Simulation summary

At the r²SCAN+rVV10 level, tetragonal (P42/nmc) HfO2 with Al on 3.12% of the cation sites, Y on 3.12% of the cation sites and compensating vacancies on 1.56% of the O sites (stress-free, one quasi-random Hf30AlYO63 cell) (remark: the tetragonal cell is distorted, and is tetragonal only on average) shows a Born effective charge Z* of Al (average) of 2.96 e, a Born effective charge Z* of Hf (average) of 5.18 e, a Born effective charge Z* of Y (average) of 3.97 e and a Born effective charge Z* of O (average) of -2.58 e.
At the HSE06 on r²SCAN geometries level, a Ga atom (bonded to 5 O; 3.82 Å from the defect) at an O vacancy with one H 3.4 Å away (charge -1; as H on metal; the missing O was bonded to 1 Ga and 2 Zn; the metals nearest to the vacant site are Zn at 1.6 Å, Zn at 1.7 Å, Zn at 2.1 Å, Zn at 2.2 Å and Zn at 3.3 Å) in amorphous multicomponent oxide with In, Ga and Zn cations in a mole ratio of 1:1:4 (remark: such values missed their lab check; a learned potential made the glass; it may ionize in a larger cell; metals trap two of the electrons, and in HSE06 such forms are almost never as stable as charge +1; includes a lasting rearrangement of the glass) shows a ⁷¹Ga quadrupolar coupling constant C_Q of 11.5 MHz.
According to transition-state theory on HSE06-D3(BJ)//r²SCAN+rVV10, the reaction F* + H* → HF(g) (recombinative desorption) at facing atoms of two dimer rows (Ge-F and Ge-H) on otherwise hydrogen-covered, 2×1-reconstructed (001) surface of silicon (simulation cell of area 2.36 nm²) (remark: r2SCAN+rVV10 missed its lab check on barriers; a state with two lone dangling bonds may have a lower, spin-polarized form) has a log₁₀[k(400 °C)/s⁻¹] for the barrier-crossing step of -2.4, a log₁₀[k(600 °C)/s⁻¹] for the barrier-crossing step of 1.2, a log₁₀[k(800 °C)/s⁻¹] for the barrier-crossing step of 3.5 and a log₁₀[k(1000 °C)/s⁻¹] for the barrier-crossing step of 5.1.
At the harmonic transition-state theory on optB88-vdW//rev-vdW-DF2 level, SiH$_3$Cl* → SiH$_2$Cl* + H* on Cl-precovered, Si-terminated tetragonal MoSi$_2$(112) (8.1 Cl/nm²) (A = 1.24 nm²) (remark: the same calculation in rev-vdW-DF2 missed its lab check on clean surfaces' barriers; the layer has a lower arrangement that the search missed; the surface itself rearranges; the layer rearranges into a higher form than its reference, and a lower one may exist; may include a further rebuilding of the surface) shows a log10 of the reactive uptake coefficient at 300 °C, excluding site blocking by the layer of -15.2.
At the r²SCAN on r²SCAN+rVV10 geometries level, intact adsorbed HCHO on hydroxylated ($\bar{1}$11) surface of monoclinic HfO$_2$ with 2.3 terminal and 2.3 bridging OH groups per nm² (areal coverage of 0.76 per square nanometer) (remark: a bond of the surface opens) shows a ΔE$_{vac}$ (adsorbate-covered minus adsorbate-free surface) of 0.05 eV.
According to r²SCAN+rVV10, the band of the O-H stretch of weakly hydrogen-bonded OH bonded to Ga (one mode per cell) at the reacting site before the step O-H* + O-ZnEt* → (O)2Zn* + C2H6 (earlier: ZnEt2 binds at O-H and loses Et as C2H6) on amorphous InGaZnO$_4$ slab bearing 6.9 OH per square nanometer of surface (simulation cell of 1.2 nm²) (remark: such values missed their lab check in r2SCAN+rVV10; one small patch, and a learned potential made the glass) has a harmonic vibrational wavenumber ν̃ of 3691 cm⁻¹ and a harmonic frequency with H replaced by D of 2687 cm⁻¹.
At the r2SCAN level, Ti substituting for Si at the coincidence interface of tetragonal MoSi2(110) with Ti-terminated TiN(111) (solute at the most compressed of the Si sites, 0.71 nm² of interface per solute, matching 4:9 surface unit cells, rotated 0.1°, TiN at 0.9% and 0.6% strain) (remark: not checked against measurements; an idealized interface, with no sites tried inside the TiN) shows a segregation energy relative to a substitutional site in bulk MoSi$_2$ (negative = favorable segregation) of 0.16 eV.
According to G0W0 from r²SCAN + r²SCAN relaxation energies, $\mathrm{Ba_{In}}$ in ordered In$_{0.25}$Al$_{0.75}$P in P$\bar{4}$3m, No. 215 (alloy with ordered site occupancies) (remark: the host's gap may be too narrow; not converged with the cell's size; not checked against measurements) has a (+1/0) CTL above the VBM of 0.85 eV and a (0/-1) CTL above the VBM of 1.11 eV.
According to HSE06, Ga on Al's site next to Mg on Al's site in alpha-Al2O3 in R-3c (charge +2, spin 3/2, about C1 symmetry, nucleus: O with 3 Al at 1.90 to 1.99 Å, 2.69 Å from the atom with the most spin, the lower in isotropic coupling's size of 2 such) has a p contribution to the site's PAW-sphere spin magnetisation of 0.656 electrons.
At the CCSD(T)//ωB97X-D3(BJ) level, the gas-phase ion-pair formation e⁻ + Me2S2 → SMe⁺ (rearranged) + SMe⁻ + e⁻ (parent molecule: dimethyl disulfide) (remark: not checked against measurements) shows a thermochemical onset at 0 K of 8.76 eV.
At the RPBE on rescaled r²SCAN geometries level, a free-standing 0.43 nm thick (11-20) film of Al-Ir compound Al$_3$Ir in P6$_3$/mmc, No. 194 (number of atomic layers: 2, T: 300 K, transport axis: [1$\bar{1}$00]) (remark: not checked against measurements) shows a ballistic electrical conductance per unit transverse length of 2.62 G₀/nm, an area-specific ballistic conductance G$_{bal}$/A of 0.471 ×10¹⁵ S/m², a ballistic G/A as a fraction of the bulk value of 1.85 and an electrical conductivity normalized to the bulk value for the same constant relaxation time of 1.23.
According to r²SCAN with HSE06 band edges, $\mathrm{Mn_{i}}$ in cubic yttrium oxide in Ia$\bar{3}$, No. 206 (growth conditions chosen to minimise the dopant's formation energy, Mn chemical potential 0 eV referenced to the element) (remark: a lower state may be missing; not converged with the cell's size; the defect may not keep this charge in a larger cell; not checked against measurements) has an E$_f$(q = -3, E$_F$ = E$_{VBM}$) of 20.93 eV.
According to DD-r²SCAN, a vacancy of Al in rhombohedral LaAlO3 in R-3c (net spin 0 μB at charge -1 and 1 μB at charge -2) (remark: one charge is never the lowest (negative U); one vibration describes it poorly; from an extrapolated curve; such barriers missed their lab check, and real ones can be far lower) has an electron capture barrier E$_b$ (classical, CCD, initial charge state q = -1) of 0.02 eV and a classical barrier for hole capture at charge state -2 (configuration-coordinate diagram) of 0.26 eV.
According to PBEsol ΔSCF on HSE06 geometries, a Si atom (bonded to 3 O at 1.61 to 1.72 Å and 1 C at 1.79 Å; 3.0 Å from the defect's centre; 0.4 Å into the amorphous SiO2 from the interface) at Si on C's site (charge +2; 2.6 Å into the 4H-SiC from the interface) in a stack of 4H-SiC(11$\bar{2}$0) with an overlayer of SiO$_2$ (remark: atoms' shifts narrowly missed their lab check; one small model of the interface; includes a wider rearrangement of the stack; atoms move off their sites; the frozen core made Si's shifts 12% too large in test molecules; includes this model's interface dipole; not converged with the cell's size) has a Si 2p XPS peak shift toward higher binding energy relative to the mean line inside defect-free 4H-SiC of 3.08 eV and an initial-state contribution to the Si 2p core-level shift relative to the mean line position inside defect-free 4H-SiC of 2.56 eV.
According to r²SCAN+rVV10, the reaction F* + SiF3* → SiF4 (ligand's removal by a reducing agent's fragment; following SiF4 → SiF3* + F*; the grafted Si is bonded to one Al of the surface) on clean (111) surface of Al (surface supercell of 1.10 nm²) (remark: not checked against measurements; other bonds change too; the reference surface isn't in its lowest form) has an E$_{rxn}$ to fully separated products of 0.08 eV, a reaction energy to the adsorbed products, before desorption of 0.00 eV and a ΔE$_{des}$ of the gaseous product of 0.08 eV.
At the r2SCAN level, V on Os's site at the I2 stacking fault on (0001) in osmium in P6$_3$/mmc, No. 194 (remark: this method missed its lab check) shows a change in fault energy per 1% of sites, estimated for a dilute random solid solution of -4.0 mJ/m².
According to HSE06 (relaxed in HSE06), O at an interstitial site in amorphous In-Ga-Zn oxide (In:Ga:Zn = 1:2:1 at. ratio) (site average, E$_F$ at the conduction-band edge, referenced to ½O$_2$) (remark: a learned potential made the glass; not checked against measurements, and a related check on crystals missed) has a defect formation energy E^f[X^q] for q = -1 of 0.20 eV.
According to r²SCAN+rVV10, the band of the symmetric C-H stretch of CH3 bonded to Al (one mode per cell) at the reacting site after the step AlHMe2 → AlMe2* + H* on clean (110) surface of molybdenum (simulation cell of 1.1 nm²) (remark: the product may have lower forms) has an average length of the bonds undergoing the stretching vibration of 1.095 Å and a Cartesian IFC between the bonded atoms in the bond direction of 29.9 eV/Å².
According to RPBE//rev-vdW-DF2, the Rh(CH$_2$CHCH$_2$)$_3$ + O → Rh(CH$_2$CHCH$_2$)$_2$ + CH$_2$CHCH$_2$O reaction with all species adsorbed on Rh(111) (remark: a lower path, on which other bonds change too, may exist; the barrier may be far too high, as the path may not begin at the reactant's lowest pose; only an estimate, as no saddle converged; the top lies below the separated reactants or products) has an E$_{TS}$ − E$_{IS}$, with the reactants adsorbed separately as the initial state of -0.09 eV.
At the ωB97M-V//ωB97X-D3(BJ) level, the gas-phase dissociative electron attachment e⁻ + Y(OAc)3 → Y(OAc)2 + OAc⁻ (remark: not checked against measurements) shows a thermochemical onset at 0 K of 3.03 eV.
According to ωB97M-V/SMD//B3LYP-D4, TS2 for aqueous F⁻ cleavage of the Si-Si bond of Si(SiH$_3$)F$_2$-SiH$_3$ (silicon cluster model) (6 further explicit waters, etchant at 1 mol/L, associative path; at this point: Si-Si breaks) has a WBI(Si–Si_leaving) of 0.13, an IAO charge on the central Si atom of 1.59 e and a q$_{IAO}$(leaving Si) of -0.24 e.
At the PBEsol level, a-Ti$_{72}$Al$_{18}$N$_{10}$ (quenched from the melt) (remark: one sample is partly crystalline; a learned potential made the glass) shows a density of states at the Fermi level of 1.0 states/(eV atom).
According to one-shot HSE06 on r²SCAN+rVV10 orbitals and geometries, an m-Hf$_{0.5}$Zr$_{0.5}$O$_2$ (001) slab in vacuum (P21/c, 6 cation layers) (Hf–Zr plane-alternated film, 2×1 periodicity, bare, 2 Dy_Hf and 1 V_O per cell of area 53 Å², dopants in the surface cation layer on the lower-vacuum-level side of the undoped film) (remark: not checked against measurements; the k-mesh can miss a band edge; 4f levels left out) has an IE on the side of the slab with the higher vacuum level before doping of 8.59 eV, an ionization energy of the face with the lower pre-doping vacuum level of 7.46 eV, an EA on the side with the higher vacuum level before dopant incorporation of 3.48 eV, an EA on the side with the lower vacuum level before dopant incorporation of 2.36 eV and a calculated energy gap (counting any surface states) of 5.11 eV.
At the DD-r²SCAN level, Ag on Ga's site in zinc-blende GaAs in F-43m (in its lowest form at each charge) shows a relaxation volume for q = -2, E$_F$ at the VBM of 7.3 Å^3, a charge-state -2 relaxation volume, Fermi level pinned to the conduction band edge of -29.2 Å^3, a gradient of formation energy against tensile biaxial strain, (001) plane, charge -2, p-type limit (E$_F$ at VBM) of -39 meV/% and a dE_f/dε (uniaxial stress ∥ [110], tensile ε > 0, q = -2, E$_F$ = E$_{VBM}$) of -19 meV/%.
At the r2SCAN level, an O atom (bonded to 3 Ga; 2.51 Å from the defect) at interstitial H (charge -1; as a hydroxyl; nearest metals Ga at 2.5 Å, Ga at 2.7 Å, Ga at 3.1 Å, Ga at 3.3 Å and Ga at 3.3 Å) in amorphous Ga-Zn mixed oxide with a molar Ga-to-Zn ratio of 2:1 (remark: not checked against measurements; a learned potential made the glass; metals trap two of the electrons; includes a lasting rearrangement of the glass; without the cell's charged background, about 0.2 eV higher per unit of positive charge; with the core hole its sign may differ) shows an initial-state O 1s core-level binding energy shift relative to the O average in the defect-free film of -0.07 eV and an O 1s binding energy shift without final-state effects, relative to the same atom in the absence of the defect of 0.04 eV.
At the LC-ωPBE-D3(BJ)/SMD//B3LYP-D4 level, hydrolysis of the In–P bond in the InP cluster model InCl$_2$(H$_2$O)-PH$_2$ by H2O in aqueous solution (pure-water hydrolysis, 3 explicit water molecules added) (remark: this method missed its lab check; includes the metal's uptake of water; the metal may hold too few waters) shows a free energy of the product complex with respect to the isolated reactants at 25 °C of 25.3 kJ mol⁻¹.
According to harmonic transition-state theory on RPBE//rev-vdW-DF2, the cleavage of SiH$_2$I$_2$* into SiHI$_2$* and H* on the (111) face of Ni/Si-terminated NiSi predosed with 0.6 iPr-dad per square nanometre (1.54 nm² cell, iPr-dad: 1,4-diisopropyl-1,4-diazabutadiene) (remark: a lower path, on which other bonds change too, may exist; further bonds break past the saddle) has a log10 of the reverse rate coefficient in s⁻¹ per surface site at 300 °C, for unit coverages of the reacting species of -0.8 and a log10 of the reactive uptake coefficient at 300 °C, excluding site blocking by the layer of -9.6.
According to RPBE ΔSCF on r²SCAN+rVV10 geometries, a Br atom (bonded to Si, and to Ru of the surface; one of 3 alike) of intact adsorbed SiBr4 on clean (0001) surface of ruthenium (areal coverage of 0.99 per square nanometer) (remark: its lab check passed, but had no case like this; at best metastable, as a reacted form is lower) has a Br 3d5/2 binding energy (referenced to the Fermi level, calibrated to one measured line) of 70.13 eV.
At the PBEsol on HSE06 geometries level, a nearest-neighbor $\mathrm{Ge_{Al}}$–$\mathrm{Zn_{Al}}$ pair in aluminum nitride (charge +1, spin 1/2, about C1 symmetry, nucleus: Al with 4 N at 1.86 to 1.90 Å, 1.9 Å from the atom with the most spin) shows a ²⁷Al quadrupolar coupling constant of -3.59 MHz and a Voronoi spin population of the atom of 0.002 electrons.
At the rev-vdW-DF2 level, the reaction Al(iPr-amd)(C2H5)* → Al(iPr-amd)* + C2H5* on Al-terminated Ni2Al3(10-11) (iPr-amd: N,N'-diisopropylacetamidinate) (remark: this method puts whole depositions too far uphill) shows an energy change of the surface reaction, each species adsorbed on its own of 0.26 eV.
At the r2SCAN level, a SnS-type SnGeSeTe monolayer with Ge and Se on top and Sn and Te on the bottom (undisplaced configuration, polar-phase lattice constants) (remark: not checked against measurements; the gap closes away from the polar form, so it's sensitive to the k-mesh) shows a total energy with respect to the polar structure of 591.86 meV per 4-atom cell.
At the ωB97M-V/C-PCM//B3LYP-D4 level, the aqueous cleavage of the Sn-O bond of Sn(OH)3-OSn(OH)2CH3 (a cluster model of a tin-oxo resist) by H3PO4 (3 further explicit waters, etchant at 1 mol/L, a path on which the metal first binds the new group) (remark: this method missed its lab check; rough, as its top isn't a saddle; the metal has fewer neighbors than in many solids, so may react far more easily than its film; the metal may hold too few waters; ωB97M-V's barriers on metals are below measured ones; forms with a further bridge, which can be much lower, were left out) shows an activation free energy at 25 °C (largest rise from the reactants or any earlier minimum) of 51.1 kJ mol⁻¹ and a base-10 logarithm of the per-bond Eyring rate in s⁻¹ at 25 °C and an etchant concentration of 1 mol L⁻¹ of 3.8.